MoMnC [P2₁/c, #14], element: C, hole: whole / r2SCAN, with a whole hole / full-core-hole (FCH) C 1s photoabsorption cross section at the lowest-energy peak: 2.740 Mb